LiNbO3-type magnesium titanium trioxide by SevenNet-0 (machine-learned potential) -> elastic modulus C44 54.47 GPa, Poisson's ratio νH in the Hill approximation 0.314
Ba2NH (space group P-3m1) by PET-OMAD-S (machine-learned potential) -> elastic modulus C44 17.95 GPa, Poisson's ratio νH in the Hill approximation 0.262, longitudinal wave speed cL in a polycrystal 3.061 km/s, aggregate shear-wave velocity VS 1.738 km/s, Debye temperature from elastic constants 204.1 K
trigonal ordered Ta₀.₅Nb₀.₅N (space group #164) by SevenNet-l3i5 (machine-learned potential) -> elastic modulus C44 162.6 GPa, Poisson's ratio νH in the Hill approximation 0.273
tetragonal Ni₂PtFe (space group #139) by PET-OMat-S (machine-learned potential) -> elastic modulus C44 145.1 GPa, Poisson's ratio νH in the Hill approximation 0.261, longitudinal wave speed cL in a polycrystal 4.952 km/s, aggregate shear-wave velocity VS 2.818 km/s, Debye temperature from elastic constants 408.2 K
cubic ordered Ba₀.₅Ca₀.₅Au (space group #225) by DFT-PBEsol -> elastic modulus C44 8.38 GPa, Poisson's ratio νH in the Hill approximation 0.384, longitudinal wave speed cL in a polycrystal 2.614 km/s, aggregate shear-wave velocity VS 1.133 km/s, Debye temperature from elastic constants 127.3 K
tetragonal BaCsTeF (space group #129) by DFT (r2SCAN) -> elastic modulus C44 10.21 GPa, Poisson's ratio νH in the Hill approximation 0.305, longitudinal wave speed cL in a polycrystal 2.856 km/s, aggregate shear-wave velocity VS 1.514 km/s, Debye temperature from elastic constants 154.7 K
tetragonal Ni₂PdPtSi₂ (space group #99) by PET-OMat-S (machine-learned potential) -> elastic modulus C44 63.10 GPa, Poisson's ratio νH in the Hill approximation 0.353, longitudinal wave speed cL in a polycrystal 5.220 km/s, aggregate shear-wave velocity VS 2.485 km/s, Debye temperature from elastic constants 355.3 K
YFeGe2 (space group R-3m) by DFT (r2SCAN) (remark: not the ground state; doubtful) -> elastic modulus C44 53.85 GPa, Poisson's ratio νH in the Hill approximation 0.337, longitudinal wave speed cL in a polycrystal 4.609 km/s, aggregate shear-wave velocity VS 2.284 km/s, Debye temperature from elastic constants 289.6 K
tetragonal SnGa₂MgAs₄ (space group #121) by SevenNet-l3i5+D3(BJ) (machine-learned potential) -> elastic modulus C44 22.41 GPa, Poisson's ratio νH in the Hill approximation 0.351, longitudinal wave speed cL in a polycrystal 4.107 km/s, aggregate shear-wave velocity VS 1.970 km/s, Debye temperature from elastic constants 224.7 K
tetragonal Zn₂Cd₃S₃Te₂ (space group #119) by Stillinger-Weber (force field) -> elastic modulus C44 36.88 GPa, Poisson's ratio νH in the Hill approximation 0.291, longitudinal wave speed cL in a polycrystal 4.515 km/s, aggregate shear-wave velocity VS 2.450 km/s, Debye temperature from elastic constants 274.4 K
hexagonal Rh₃CaGe₂ (space group #191) by HSEsol -> elastic modulus C44 93.66 GPa, Poisson's ratio νH in the Hill approximation 0.270, longitudinal wave speed cL in a polycrystal 5.857 km/s, aggregate shear-wave velocity VS 3.291 km/s, Debye temperature from elastic constants 427.6 K
tetragonal In₂AgPSe₂ (space group #119) by DFT-PBEsol -> elastic modulus C44 23.34 GPa, Poisson's ratio νH in the Hill approximation 0.357, longitudinal wave speed cL in a polycrystal 3.878 km/s, aggregate shear-wave velocity VS 1.831 km/s, Debye temperature from elastic constants 205.3 K
Ga2Al2N3P (space group R3m) by PET-OMat-S (machine-learned potential) -> elastic modulus C44 65.65 GPa, Poisson's ratio νH in the Hill approximation 0.266, empirical Vickers hardness estimate 11.39 GPa, longitudinal wave speed cL in a polycrystal 7.481 km/s, aggregate shear-wave velocity VS 4.225 km/s, Debye temperature from elastic constants 593.6 K
Sr3Ni3Ga4 (space group R3m) by PET-OMat-S (machine-learned potential) -> elastic modulus C44 27.22 GPa, Poisson's ratio νH in the Hill approximation 0.310, longitudinal wave speed cL in a polycrystal 4.034 km/s, aggregate shear-wave velocity VS 2.117 km/s, Debye temperature from elastic constants 252.1 K
tetragonal ZrCaLi₂As₄ (space group #99) by PET-OMAD-S (machine-learned potential) -> elastic modulus C44 42.37 GPa, Poisson's ratio νH in the Hill approximation 0.278
tetragonal Ni₄ScMg₃ (space group #123) by MACE-MPA-0 (machine-learned potential) -> elastic modulus C44 54.19 GPa, Poisson's ratio νH in the Hill approximation 0.305, longitudinal wave speed cL in a polycrystal 5.277 km/s, aggregate shear-wave velocity VS 2.793 km/s, Debye temperature from elastic constants 380.2 K
hexagonal Ga₄Ag₆Ca (space group #187) by PET-MAD-S 1.6 (machine-learned potential) -> elastic modulus C44 22.76 GPa, Poisson's ratio νH in the Hill approximation 0.374
tetragonal Cu₃ScY₂ (space group #123) by MACE-MPA-0 (machine-learned potential) -> elastic modulus C44 40.68 GPa, Poisson's ratio νH in the Hill approximation 0.279, longitudinal wave speed cL in a polycrystal 4.601 km/s, aggregate shear-wave velocity VS 2.546 km/s, Debye temperature from elastic constants 311.1 K
tetragonal CoBaSi (space group #129) by MACE-MPA-0 (machine-learned potential) -> elastic modulus C44 9.68 GPa, Poisson's ratio νH in the Hill approximation 0.254
trigonal FeMgCs₂H₆ (space group #164) by SG4 -> elastic modulus C44 6.97 GPa, maximum zone-centre vibrational frequency of the computational cell 1617 cm⁻¹, Poisson's ratio νH in the Hill approximation 0.248, longitudinal wave speed cL in a polycrystal 3.223 km/s, aggregate shear-wave velocity VS 1.866 km/s, Debye temperature from elastic constants 245.0 K
trigonal Ga₄B₂As₅Sb (space group #156) by PET-OMat-S (machine-learned potential) -> elastic modulus C44 33.50 GPa, Poisson's ratio νH in the Hill approximation 0.270, empirical Vickers hardness estimate 5.435 GPa
tetragonal Zn₃Be₂SSe₄ (space group #119) by SevenNet-l3i5 (machine-learned potential) -> elastic modulus C44 41.10 GPa, Poisson's ratio νH in the Hill approximation 0.303, longitudinal wave speed cL in a polycrystal 4.961 km/s, aggregate shear-wave velocity VS 2.636 km/s, Debye temperature from elastic constants 320.8 K
cubic RhMoZr₂ (space group #225) by DFT-PBEsol -> elastic modulus C44 57.66 GPa, Poisson's ratio νH in the Hill approximation 0.315, longitudinal wave speed cL in a polycrystal 5.479 km/s, aggregate shear-wave velocity VS 2.847 km/s, Debye temperature from elastic constants 366.4 K
chalcopyrite-type BeSiP₂ by hybrid DFT (HSE06) -> elastic modulus C44 92.93 GPa, Poisson's ratio νH in the Hill approximation 0.198, longitudinal wave speed cL in a polycrystal 9.068 km/s, aggregate shear-wave velocity VS 5.567 km/s, Debye temperature from elastic constants 717.5 K